Computed values

According to HSE06 ΔSCF on HSE06+D3(BJ) geometries, a W atom (bonded to 5 Se at 2.50 to 2.52 Å; 2.6 Å from the defect's centre; 3.1 Å into the monolayer WSe2 from the other interface) at a Se vacancy (charge -1; spin moment 1 μB; 1.6 Å into the monolayer WSe2 from the interface) in a stack of single-layer WSe2 with an amorphous HfO2 overlayer (remark: atoms' shifts narrowly missed their lab check; one small model of the interface; the mean of any spin-split line) has a tungsten 4f binding-energy shift relative to the mean line inside defect-free monolayer WSe2 of -0.76 eV.
According to r2SCAN ΔSCF, a W atom (bonded to 2 O at 2.10 to 2.17 Å and 7 W at 2.64 to 3.19 Å; bonded to the added O; in the electrode's outer plane) at interstitial O (1.4 Å outside the electrode's outer plane) in a stack of a-Al2O3 between two W(110) contacts (6.2 extra O/nm²) (remark: atoms' shifts narrowly missed their lab check; one small model of the interface; the stack has a lower, rebuilt form) has a defect-induced shift in the W 4f binding energy of the same atom of 0.34 eV.
At the PBEsol ΔSCF on r2SCAN geometries level, a W atom (bonded to 2 O at 2.08 to 2.09 Å and 7 W at 2.66 to 3.47 Å; 2.8 Å from the defect's centre; in the electrode's outer plane that the polarization points towards) at F on O's site (2.4 Å into the orthorhombic Hf0.5Zr0.5O2 from the electrode's outer plane that the polarization points towards) in a stack of orthorhombic-phase Hf0.5Zr0.5O2 layer contacted on both sides by W(001), with oxygen added at 6.0 atoms nm⁻² (remark: atoms' shifts narrowly missed their lab check; one small model of the interface; the stack has a lower, rebuilt form) shows a defect-induced shift in the W 4f binding energy of the same atom of -0.14 eV, a ΔE_B^initial(W 4f) vs. the same atom without the defect of -0.12 eV and a W 4f chemical shift due to final-state effects, relative to the same atom in the defect-free system of -0.02 eV.
At the HSE06 ΔSCF on r2SCAN geometries level, the Nb-H pair (Nb_W–H_i) in 2H-tungsten disulfide (2H polytype, at the measured lattice, charge 0, atom: W with 1 H at 1.84 Å and 6 S at 2.39 to 2.44 Å, 1.8 Å from the defect) (remark: such values missed their lab check, which had only other elements) shows an E_B(W 4f) − E_B(W 4f, perfect crystal) of 0.37 eV.
At the PBEsol ΔSCF on r2SCAN geometries level, Ca on Hf's site next to W on Hf's site in monoclinic HfO2 in P21/c (charge 0, atom: W with 7 O at 1.83 to 2.23 Å, part of the defect) (remark: such values missed their lab check, which had only other elements) shows a ΔE_B(W 4f) relative to W_Hf (q = +2) of -0.52 eV.